DFT results

CrHfN<sub>4</sub>VZr [Pmm2]; TM; density of electronic states g(E) within roughly 0.4 eV on either side of the Fermi level 0.355 states/eV per atom; spin polarization ratio near the Fermi energy 6.79 %; largest atomic spin magnetic moment 2.492 μB
InAu2Sb [P-6m2], (11-20) surface, 8.6 Å film; r²SCAN; surface energy σ 0.67 J m⁻²
FeNi<sub>5</sub>Pt<sub>2</sub> [Cmmm], neutral platinum antisite on the iron site (Pt<sub>Fe</sub>), 32-atom cell, μ<sub>i</sub> = μ<sub>i</sub>(pure element); r²SCAN; defect formation energy 0.58 eV
Cu<sub>2</sub>LiP<sub>2</sub>Y, (10-10)-cut slab, ~14 Å thick, outermost Cu replaced by Au; HSE; WF 4.39 eV
BiPSr<sub>2</sub>Zn [Cmc2<sub>1</sub>], (100) surface, 8.8 Å thick; r²SCAN; surface energy σ 0.64 J m⁻²
Fe<sub>8</sub>MgSc<sub>3</sub> [R3m], neutral vacancy on the iron sublattice (V<sub>Fe</sub>) (site 2 of 4), 36-atom cell, μ<sub>i</sub> = μ<sub>i</sub>(pure element); PET-OMat-S (machine-learned potential); defect formation energy 2.43 eV
AlGa<sub>3</sub>P<sub>2</sub>Sb<sub>2</sub> [R3m]; BEEF-vdW; density of electronic states g(E) within roughly 0.2 eV on either side of the Fermi level 0.035 states/eV per atom
La<sub>2</sub>Ni<sub>2</sub>PSb [P-6m2], copper incorporated on the nickel sublattice (Cu<sub>Ni</sub>) (next to 3 Sb), on 1 of 8 sublattice sites; WC (remark: doubtful: it includes the strain energy of another functional's geometry); substitution energy E<sub>sub</sub> 0.26 eV
AsCs<sub>4</sub>Mg<sub>2</sub>P<sub>3</sub>Pb<sub>2</sub> [Fmm2]; PET-MAD-S 1.6 (machine-learned potential); maximum phonon frequency at Γ (simulation cell) 240.0 cm^-1; energy of mixing ΔE<sub>mix</sub> (reference states: Cs<sub>2</sub>MgPbP<sub>2</sub> and Cs<sub>2</sub>MgPbAs<sub>2</sub>, both in space group P-4m2) -1.105 meV per atom
CsTlBr2 [R-3m]; r2SCAN+rVV10; calculated maximum gap around the Fermi energy 3.493 eV; calculated HOMO-LUMO gap 3.493 eV
FeGaGe [Fddd], silicon incorporated on the germanium sublattice (Si<sub>Ge</sub>), on 1 of 12 sublattice sites; GGA-PBEsol; cell length a 4.716 angstrom; lattice parameter b 8.530 angstrom; lattice parameter c 16.35 angstrom; average distance from the dopant site to its 15 nearest neighbors 2.848 angstrom; lattice volume change on a per-atom basis -0.530 %
CuGaLaPd [R3m], (11-20) surface, 6.5 Å thick; r²SCAN; calculated electronic band gap 0.00 eV
AlBaSnZn<sub>2</sub> [I4mm], indium incorporated on the aluminum sublattice (In<sub>Al</sub>), on 1 of 5 sublattice sites; r2SCAN+SOC (remark: doubtful: it includes the strain energy of another functional's geometry); substitution energy E<sub>sub</sub> -0.31 eV
Co<sub>2</sub>NiTa, (100)-cut slab, ~9 Å thick, outermost Co replaced by Ru; HISS; magnetic moment 0.68 μB per atom
Mo<sub>2</sub>S<sub>8</sub>WZr [P-6m2], selenium incorporated on the sulfur sublattice (Se<sub>S</sub>) (site 1 of 4), on 1 of 24 sublattice sites; LDA (VWN) (remark: doubtful: the cells may differ in a second way, such as a distortion that only some of them made, so their differences needn't come from the stated change); density of electronic states g(E) within roughly 0.4 eV on either side of the Fermi level 0.122 states/eV per atom
Cd<sub>4</sub>SeTe<sub>4</sub>Zn [R3m]; vdW-DF3-opt2 (remark: doubtful: the gap is so narrow that the bands may be inverted); m<sub>h</sub>* (harmonic average over directions) 0.107 m_0